When the (110) surface plane of Hf4NiGe4 (C2/m) (film 10.4 angstroms in thickness) is calculated with PBEsol, the mean density of states in a window of roughly ±0.2 eV centred on EF is 0.629 states/eV per atom.
When Mg3Zr2TaZn3Sn3 (P-1) is calculated with PBEsol, the polycrystalline longitudinal sound velocity is 4.792 km s⁻¹, the transverse sound velocity vt of the polycrystalline aggregate is 2.784 km s⁻¹ and the θD^el is 346.9 K.
When ordered MgS0.5Te0.5 (P3m1) is calculated with HSE06, the computed energy gap is 2.37 eV.
We ran PBEsol on CoAl2Si2 (C2/m) (remark: without LO-TO splitting) and found that its ω_max(Γ) is 430 cm^-1.
When YLuF6 (Fm-3m) is calculated with r2SCAN, the formation energy per atom is -4.37 eV/atom.
We ran LDA+SOC on NbV2S6 (P-31m) and found that its mean density of states in a window of roughly ±0.4 eV centred on EF is 0.710 states/eV per atom, its largest single-site spin moment (m_max) is 0.418 μB and its maximum absolute site-resolved orbital moment m_orb is 0.006 μB.
We ran MACE-MPA-0 (machine-learned potential) on the (110) surface of MoIr (P4/mmm) (9.7 Å film) and found that its surface energy γ is 3.15 J m-2.
We ran HSE06 on v_Sn^{0} (site 2 of 4) in Sn5Ge7 (P2) (24-atom host supercell) and found that its mean density of states in a window of roughly ±0.4 eV centred on EF is 0.206 states/eV per atom.
When a neutral Mg-on-Zn antisite (site 1 of 2) in MgZn2Te3 (Cmc21) (24-atom cell) is calculated with PBEsol, the computed largest energy gap near the Fermi level is 1.582 eV and the computed gap between the highest occupied and lowest unoccupied levels is 1.582 eV.
When the (010) surface plane of Ni2SeTe2 (P-1) (film 10.6 angstroms in thickness) is calculated with BLYP (remark: doubtful: it includes the strain energy of another functional's geometry), the surface energy γ is 0.29 J m-2.
When Rb_Ba in BaCa2Au2 (Cmc21) (1/6 substitution) is calculated with r2SCAN+SOC, the mean density of states in a window of roughly ±0.4 eV centred on EF is 0.623 states/eV per atom.
When MgHf2S4 (C2/m) is calculated with v2-sregTM, the computed energy gap is 0.00 eV.
We ran HSE06 on Cs4LiNi5S8 (Pm) (close pair) (remark: doubtful) and found that its net spin magnetic moment per cell is 0.500 μB and its largest single-site spin moment (m_max) is 0.136 μB.
When Sb2SeTe2 (P2/m) is calculated with HSE06+D3(BJ), the formation energy per atom is -0.16 eV/atom.
When the (100) surface plane of CoPTe (Pmn21) (film 5.4 angstroms in thickness) is calculated with HSE06 (remark: doubtful), the computed energy gap is 0.50 eV.
When a (110) slab of LiCaCoH6 (approx. thickness 9 Å, Br instead of the outermost H) is calculated with r2SCAN, the magnetic moment is 0.06 μB per atom.
We ran r2SCAN on Y_Pd in pyrite-type PdN2 (1/8 substitution) (remark: doubtful) and found that its ΔE_sub is -3.56 eV.
When a free-standing 2D crystal of TiV2Se6 (C2/m) (2 monolayers) is calculated with HISS, the computed energy gap is 0.00 eV.
We ran HSE06 on the (0001) surface plane of CaMg3Cu3 (P63/m) (film 8.4 angstroms in thickness) and found that its workfunction is 3.47 eV.
We ran PBEsol on Co substituting for Mn in Mn3Al10 (P63/mmc) (1 in 6) and found that its mean density of states in a window of roughly ±0.4 eV centred on EF is 0.504 states/eV per atom, its degree of spin polarisation around EF is 1.64 %, its net spin magnetic moment per cell is 4.38 μB and its largest single-site spin moment (m_max) is 1.109 μB.
We ran r2SCAN on NbPtSi (Pnma) and found that its mean density of states in a window of roughly ±0.4 eV centred on EF is 0.525 states/eV per atom.
We ran LDA on Bi_P in Ca5SbP2 (Fmmm) (1/8 substitution) and found that its ΔE_sub is 1.14 eV.
We ran r2SCAN on Na2MgCoF6 (R3) and found that its magnetic moment is 0.30 μB per atom.
When Br substituting for Se (site 2 of 2) in W2SSe2Te (P3m1) (1 in 8) is calculated with r2SCAN+D3(BJ), the computed largest energy gap near the Fermi level is 0.344 eV and the computed gap between the highest occupied and lowest unoccupied levels is 0.000 eV.
We ran MACE-MPA-0 (machine-learned potential) on v_N^{0} (site 1 of 2) in Ga4N3P (I-42m) (32-atom cell, chemical potentials of the pure elements) and found that its ΔEf is 2.10 eV.
We ran PBEsol on Ca4AgPd3Zn2 (C2) and found that its computed energy gap is 0.00 eV.
We ran PBEsol on a (110) film of VRu (about 13 Å thick, with Co for the outermost Ru) and found that its mean density of states in a window of roughly ±0.2 eV centred on EF is 1.437 states/eV per atom, its degree of spin polarisation around EF is 28.74 % and its largest single-site spin moment (m_max) is 0.987 μB.
When the (100) surface plane of ScSnTe (P4/nmm) (film 10.1 angstroms in thickness) is calculated with PBEsol, the computed energy gap is 0.00 eV.
When Zr2B (C2/m) is calculated with SevenNet-l3i5 (machine-learned potential), the formation energy per atom is -0.46 eV/atom.
When Cu_Zn (next to 4 Ta and 8 Zn) in TaZn3 (P4/mmm) (1/24 substitution) is calculated with HSE06, the ΔE_sub is -0.18 eV.
We ran PET-OMat-S (machine-learned potential) on Ca3Ag3AsSb2 (P-62m) and found that its frequency of the lowest Γ-point optical mode (negative values denote imaginary frequencies) is 51.99 cm^-1.
We ran HSE06 on Cl_B in Hf2Ru6B (Fm-3m) (1/4 substitution) (remark: doubtful) and found that its ΔE_sub is 1.93 eV.